LaCO in C2/m | DFT-PBEsol | a-axis lattice constant: 7.021 Å | lattice constant b: 3.969 Å | lattice parameter c: 7.265 Å | crystal density: 5.502 g/cm3 | mean nearest-neighbor separation: 2.010 Å | lattice angle β of the conventional cell: 95.62 deg
Sc3Zr3MnSb2 in P-62m, Re substituting for Mn, 16.7% Re | DFT-r2SCAN | a-axis lattice constant: 7.707 Å | lattice parameter c: 3.949 Å | ⟨d⟩ from the doped site to its 6 NNs: 2.666 Å | lattice volume change on a per-atom basis: -0.017 %
ordered Si0.5Ge0.5 in P1 | DFT-r2SCAN | a-axis lattice constant: 3.924 Å | lattice constant b: 6.791 Å | lattice parameter c: 11.76 Å
ordered Ba0.75Ca0.25Se in Cmmm, S_Se (next to 5 Ba and 1 Ca), 1 of 16 replaced | DFT-HSE06 | a-axis lattice constant: 9.139 Å | lattice constant b: 12.93 Å | lattice parameter c: 4.568 Å | ⟨d⟩ from the doped site to its 6 NNs: 3.182 Å | lattice volume change on a per-atom basis: -0.686 %
Zr3GeO8 in Fmm2, S_O (3-fold site), 1 of 16 replaced | DFT-HSE06 | a-axis lattice constant: 5.088 Å | lattice parameter c: 11.02 Å | ⟨d⟩ from the doped site to its 3 NNs: 2.492 Å | lattice volume change on a per-atom basis: 7.459 %
Rh7Pt5 in C2/m, Au substituting for Pt (next to 3 Pt and 9 Rh), 20% Au | DFT-r2SCAN | a-axis lattice constant: 11.65 Å | lattice constant b: 3.856 Å | lattice parameter c: 8.692 Å | ⟨d⟩ from the doped site to its 12 NNs: 2.769 Å | lattice volume change on a per-atom basis: 1.253 %
ZnAlNO in Pmc21 | DFT-r2SCAN | a-axis lattice constant: 3.146 Å | lattice constant b: 5.514 Å | lattice parameter c: 5.085 Å
TiAg2Cu3Al4 in Cm, Li_Ag (13-fold site), 1 of 6 replaced | DFT-r2SCAN | a-axis lattice constant: 12.89 Å | lattice constant b: 4.158 Å | lattice parameter c: 6.438 Å | ⟨d⟩ from the doped site to its 13 NNs: 2.791 Å | lattice volume change on a per-atom basis: -0.828 %
RhSnS in P-1, Te_S, 1 of 12 replaced | DFT-r2SCAN | a-axis lattice constant: 6.250 Å | lattice constant b: 6.273 Å | lattice parameter c: 6.308 Å | ⟨d⟩ from the doped site to its 4 NNs: 2.605 Å | lattice volume change on a per-atom basis: 1.791 %
Pt7Cu in Fm-3m, Au_Pt (next to 12 Pt), 1 of 28 replaced | DFT-r2SCAN | a-axis lattice constant: 7.818 Å | ⟨d⟩ from the doped site to its 12 NNs: 2.782 Å | lattice volume change on a per-atom basis: 0.484 %
LaAuAs in P63/mmc, Si_As, 1 of 8 replaced | DFT-r2SCAN | a-axis lattice constant: 4.398 Å | lattice parameter c: 8.559 Å | ⟨d⟩ from the doped site to its 3 NNs: 2.401 Å | lattice volume change on a per-atom basis: -0.140 %
ordered Ta0.375Nb0.625P in Amm2 | DFT-r2SCAN | a-axis lattice constant: 3.331 Å | lattice constant b: 6.660 Å | lattice parameter c: 22.94 Å
Nb2MoSe4Te2 in P3m1, Ta_Nb (site 2 of 2), x_Ta = 12.5% | rVV10 | a-axis lattice constant: 3.534 Å | lattice parameter c: 20.60 Å | lattice volume change on a per-atom basis: -0.062 %
LaPtRhGe2, film with its surfaces parallel to the (100) planes, around 8 Å in thickness, indices relative to the ordered structure's axes | DFT-PBEsol | a-axis lattice constant: 4.267 Å | lattice constant b: 10.22 Å | mean nearest-neighbor separation: 2.581 Å | out-of-plane distance between the outermost atoms: 6.872 Å
TaNbO5 in P21/m, N substituting for O (next to 3 Nb), 5% N | DFT-r2SCAN | a-axis lattice constant: 3.906 Å | lattice constant b: 3.854 Å | lattice parameter c: 13.02 Å | ⟨d⟩ from the doped site to its 3 NNs: 2.107 Å | lattice volume change on a per-atom basis: 0.491 %
SrAgCuSi2 in I-4m2, Cd_Ag, 1 of 5 replaced | DFT-r2SCAN | a-axis lattice constant: 4.285 Å | lattice parameter c: 10.32 Å | ⟨d⟩ from the doped site to its 4 NNs: 2.611 Å | lattice volume change on a per-atom basis: 1.004 %
In4N3P in P3m1 | DFT-r2SCAN | a-axis lattice constant: 3.678 Å | lattice parameter c: 12.16 Å
ordered Si0.5Sn0.5 in Cm | DFT-r2SCAN | a-axis lattice constant: 7.365 Å | lattice constant b: 4.254 Å | lattice parameter c: 17.50 Å
Sc4Sb2AsTe in P2/m, Co_As, 1 of 4 replaced | DFT-r2SCAN | a-axis lattice constant: 7.081 Å | lattice constant b: 4.103 Å | lattice parameter c: 7.059 Å | ⟨d⟩ from the doped site to its 6 NNs: 2.593 Å | lattice volume change on a per-atom basis: -0.082 %
rutile lead dioxide, Sr_Pb, 1 of 8 replaced | DFT-r2SCAN | a-axis lattice constant: 4.999 Å | lattice parameter c: 3.519 Å | ⟨d⟩ from the doped site to its 6 NNs: 2.409 Å | lattice volume change on a per-atom basis: 3.915 %
rhombohedral bismuth in R-3m, Be_Bi, 1 of 32 replaced | DFT-r2SCAN | a-axis lattice constant: 4.474 Å | lattice parameter c: 12.65 Å | ⟨d⟩ from the doped site to its 6 NNs: 3.395 Å | lattice volume change on a per-atom basis: -0.629 %
Pd13Te3 in Fd-3m, Ni_Pd (next to 1 Te), 1 of 26 replaced | DFT-r2SCAN | a-axis lattice constant: 12.75 Å | average distance from the impurity site to its closest neighbour: 2.393 Å | lattice volume change on a per-atom basis: -0.812 %
La2Cu2O5 in Cm, N_O (5-fold site), 1 of 20 replaced | DFT-PBEsol | a-axis lattice constant: 7.644 Å | lattice constant b: 15.90 Å | lattice parameter c: 5.326 Å | average distance from the impurity site to its closest neighbour: 1.842 Å | lattice volume change on a per-atom basis: 0.278 %
L12 TaRh3 in Pm-3m, Cd_Rh, 1 of 24 replaced | DFT-PBEsol | a-axis lattice constant: 3.860 Å | ⟨d⟩ from the doped site to its 12 NNs: 2.777 Å | lattice volume change on a per-atom basis: 1.082 %